Simulation summary

Compound & System & Theory & Remark & Result \\
\hline
AsEt3 adsorbed on hydroxylated α-Al2O3(0001), with 15.3 bridging OH per nm² & molecularly adsorbed at 0.73 per nm² & ωB97M-V//r2SCAN+rVV10 & not checked against measurements & adsorption energy (negative if bound) -0.77 eV \\
product complex of the gas-phase ligand exchange SiH3N(CH3)2 + Al(C2H5)3 → SiH2(CH2CH3)(N(CH3)2) + AlH(C2H5)2 & calculated as a singlet & PW6B95-D3(BJ)//ωB97X-D3(BJ) & not checked against measurements & H$_{rel}$ (298 K, separated reactants as zero) -114.1 kJ mol⁻¹ \\